r²SCAN gives KAlSi (space group P63/mmc) a hole mass (harmonic mean over directions) of 0.257 m_e.
r²SCAN+D3(BJ) predicts that magnesium niobate (space group C2/m) has a hole mass (harmonic mean over directions) of 2.386 m_e.
MVS gives Ag₂BInS₄ (space group I4̄) a hole mass (harmonic mean over directions) of 0.824 m_e.
MS1 predicts that Sb2SeS3 (space group Cm) (remark: doubtful) has a hole mass (harmonic mean over directions) of 0.471 m_e.
GGA-PBEsol gives SrPtSO6 (space group P312) a hole mass (harmonic mean over directions) of 4.126 m_e, a shear modulus (Hill average) of 53.92 GPa, a Young's modulus (Hill average) of 141.4 GPa, an elastic constant C11 of 267.9 GPa and an elastic constant C12 of 143.5 GPa.
LAK gives Ba3Sb2 (space group P-3m1) a hole mass (harmonic mean over directions) of 0.321 m_e.
GGA-PBEsol gives Pb2Zn2S3Se (space group R3m) a hole mass (harmonic mean over directions) of 0.688 m_e.
GGA-PBEsol gives GaLaSe₂ (space group Pmn2₁) a hole mass (harmonic mean over directions) of 0.303 m_e, a shear modulus (Hill average) of 38.00 GPa, a Young's modulus (Hill average) of 95.02 GPa, a Poisson's ratio (Hill average) of 0.250 and a longitudinal speed of sound in a polycrystal of 4.235 km/s.
r²SCAN gives HfV2WO10 (space group P4) (remark: doubtful) a hole mass (harmonic mean over directions) of 0.589 m_e.
r²SCAN predicts that Hf₂KLaO₆ (space group P4/mmm) (remark: doubtful: two programs disagree under PBEsol) has a hole mass (harmonic mean over directions) of 1.331 m_e.
LDA predicts that AtSSb (space group P2₁/m) has a hole mass (harmonic mean over directions) of 0.542 m_e, a shear modulus (Hill average) of 6.30 GPa, a Young's modulus (Hill average) of 17.09 GPa, a Poisson's ratio (Hill average) of 0.356 and a longitudinal speed of sound in a polycrystal of 2.148 km/s.
r²SCAN+rVV10 gives ordered ZnS₀.₈Se₀.₂ (space group R3m) a hole mass (harmonic mean over directions) of 0.426 m_e.